Calculated properties

Ag2GeSbS4 (Pmn21, No. 31), point defect Se_S (site 2 of 3), 1 out of 16 | r²SCAN+SOC (remark: doubtful: it includes the strain energy of another functional's geometry) | substitution energy E_sub -0.14 eV
PtSn2TaSe8 (Pm, No. 6), nanosheet, 2 layers thick | DFT (LDA) | N(E) within ~0.2 eV of E_F 0.238 states/eV per atom
Pd6AgYO8 (Pm-3, No. 200), neutral point defect V_Pd, periodic cell with 32 atoms | DFT-PBEsol | calculated electronic gap between occupied and empty levels 0.000 eV
RuCl2Br (Cc), neutral Cl vacancy (site 1 of 2), 32-atom cell, from the pure elements | rVV10 | defect formation energy 2.70 eV
IrAg2CuAl4 (P3m1), (11-20) surface, 4.2 Å film | r²SCAN+SOC | calculated band gap 0.00 eV
In5Pt (I4/mcm, No. 140), (1 0 0) surface plane, d_slab = 10.5 Å | HISS (remark: doubtful: it includes the strain energy of another functional's geometry) | E_surf 0.64 J/m2
FePdOTe (P4/nmm, No. 129), (1 0 0) surface plane, d_slab = 7.7 Å | DFT (r2SCAN) | N(E) within ~0.2 eV of E_F 0.420 states/eV per atom | spin polarization near the Fermi level -9.32 % | maximum atom-resolved spin moment 3.560 μB
AlCaAsO (P63mc, No. 186), neutral point defect V_O, periodic cell with 32 atoms | TASK | calculated largest energy gap near the Fermi level 2.450 eV | calculated electronic gap between occupied and empty levels 2.450 eV
ZrSc2YSb2 (I4mm, No. 107), point defect W_Zr, 1 out of 5 | hybrid DFT (HSE06) | substitution energy E_sub 3.47 eV
Pd3Pt3Y2 (Pmmm, No. 47), point defect Ag_Pt (site 3 of 3), 1 out of 12 | vdW-DF2 (remark: doubtful: it includes the strain energy of another functional's geometry) | substitution energy E_sub 0.60 eV
Mn4Fe2PtNi3 (P4mm), (110) surface, 6.0 Å film | DFT (r2SCAN) | E_surf 1.97 J/m2
ZnKP (P-6m2, No. 187), (11-20) surface plane, d_slab = 8.1 Å | hybrid DFT (HSE06) | calculated band gap 1.81 eV
NaGeBiTe3 (P3m1, No. 156), (11-20) surface plane, d_slab = 4.3 Å | DFT (r2SCAN) | conduction band minimum below the vacuum level 3.26 eV
WNb5C3 (P3m1, No. 156), substitutional vanadium impurity at the W site, 1 out of 4 | hybrid DFT (HSE06) | N(E) within ~0.4 eV of E_F 0.292 states/eV per atom
Hf4O (C2/c, No. 15) | optB88-vdW | N(E) within ~0.4 eV of E_F 0.609 states/eV per atom
Sr2Pd4Sn3As (P-4m2), Ni substituting for Pd (site 3 of 3), 1 in 16 | r²SCAN+rVV10 | N(E) within ~0.4 eV of E_F 0.461 states/eV per atom